Computed values

According to CCSD(T)//PBE0-D3(BJ), the gas-phase reaction SiH3(iPr-amd) → SiH3 + iPr-amd (iPr-amd: N,N'-diisopropylacetamidinato) (remark: not checked against measurements) has a bond-breaking enthalpy at 298 K of 378.8 kJ/mol.
According to r²SCAN+rVV10//rev-vdW-DF2, Al(CH3CH(CH2)CH3)Cl* → Al(CH3CH(CH2)CH3)* + Cl* on Al-terminated Al3Ti(110) (remark: this method puts whole depositions too far uphill) has a reaction energy for separately adsorbed reactants and products of 0.25 eV.
According to hybrid DFT (HSE06), the Ni_{Si} defect in disilicon dinitride oxide (space group Cmc21, No. 36) (remark: this method missed its lab check on levels) has a free-to-bound emission linewidth at 300 K (hole capture in charge state -2) of 0.71 eV.
According to DFT (r2SCAN), Cl substituting for O in amorphous Al2O3 sandwiched between Ru(0001) electrodes (2.0 Å from the electrode's outer plane at interface 1, at a site bonded to 2 Al + 1 Ru, 10.5×10¹³ per cm²) (remark: one site in one model; the defect moves or rebonds away from this site; only its sign was checked against measurements) has a Δφbn (positive if EWF rises) of -0.51 eV.
At the ωB97M-V//r²SCAN+rVV10 with a CCSD(T) cluster correction level, the reaction O-SiH2(NEt2)* → O-SiH3* + EtN=CHMe (β-hydride elimination; following O-H* + SiH2(NEt2)2 → O-SiH2(NEt2)* + HNEt2; the grafted Si is bonded to one O of the surface) on amorphous SiO2 with 4.1 OH/nm² (1.45 nm² cell) (remark: not checked against measurements; one patch of a glass that a learned potential made) shows an energy barrier of 2.97 eV and a barrier for the back reaction of the adsorbed products of 1.63 eV.
At the r²SCAN+rVV10 level, a free-standing (112)-oriented anatase TiO2 film (I41/amd, 6 cation layers thick) (with 2 H2O taken up on each face per 29 Å² cell) (remark: not checked against measurements) shows an effective coordination number (ECoN) of cation layer 1, counted from the surface (average of the two surfaces) of 5.1, an effective coordination number (ECoN) of cation layer 2, counted from the surface (average of the two surfaces) of 6.0 and an effective coordination number (ECoN) of cation layer 3, counted from the surface (average of the two surfaces) of 6.0.
According to r²SCAN ΔSCF on r²SCAN+rVV10 geometries, a C atom (bonded to 3 H and N; C-N 1.45 Å) of intact adsorbed HfCp(NMe2)3 on Mo(110), with half a layer of O in threefold hollows (2×1) (coverage 0.89 per nm²) (remark: not checked against measurements; at best metastable, as a reacted form is lower) has an initial-state part of the C 1s shift (relative to C bonded to 3 H and N in gaseous HfCp(NMe2)3, after adding the adsorbate-free surface's work function) of 1.08 eV.
At the PBE0-D3(BJ)//ωB97X-D3(BJ) level, the gas-phase dissociative ionization e⁻ + Se(iPr)Cl → Se(iPr) + Cl⁺ + 2 e⁻ (remark: not checked against measurements) shows a thermodynamic energy threshold E_thr at 0 K of 15.72 eV.
At the harmonic transition-state theory on rev-vdW-DF2 level, the reaction Co(C2H4)* → Co* + C2H4* on Co(0001) (remark: this method missed its lab check on barriers; the saddle has no imaginary mode on a rigid slab) shows a log10 of the forward rate coefficient in s⁻¹ at 200 °C of 9.0, a log10 of the forward rate coefficient in s⁻¹ at 300 °C of 9.4, a log10 of the forward rate coefficient in s⁻¹ at 400 °C of 9.7 and a log10 of the reverse rate constant in s⁻¹ at 300 °C, per site at unit coverages of 10.6.
According to transition-state theory on rev-vdW-DF2//r²SCAN+rVV10, the reaction SiH2Cl2(g) → SiHCl2* + H* (dissociative adsorption) at two neighbouring top atoms (bare C and bare C) on otherwise H-covered 4H-SiC(000-1) (0.98 nm² cell) (remark: r2SCAN+rVV10 missed its lab check on barriers; a spin crossing wasn't calculated; its electronic state is in doubt) has a log rate (base 10, s⁻¹ per free site) with the gas at 1 Torr as the initial state, at 1100 °C of 3.8, a log rate (base 10, s⁻¹ per free site) with the gas at 1 Torr as the initial state, at 1350 °C of 3.7 and a log rate (base 10, s⁻¹ per free site) with the gas at 1 Torr as the initial state, at 1600 °C of 3.7.
At the DD-PBE0 level, N occupying the oxygen site in amorphous 2:1:3 In-Ga-Zn oxide (at an O site originally bonded to Zn at 1.88 Å, Zn at 1.92 Å, In at 2.04 Å) (remark: a learned potential made the glass; not checked against measurements, and a related check on crystals missed; a single hole may be bound too weakly; one site in one model; includes a lasting rearrangement of the glass) shows an effective U parameter (correlation energy) of -0.30 eV.
According to rev-vdW-DF2, CH3CHO adsorbed on Ni/Si-terminated NiSi(111) has a ZPE change on adsorption of 0.08 eV, a Bader net charge Q_ads of -1.33 e, a work function shift on adsorption at 1 adsorbate per 1.16 nm² of -0.21 eV and a highest adsorbate normal-mode frequency (harmonic approximation) of 3010 cm⁻¹.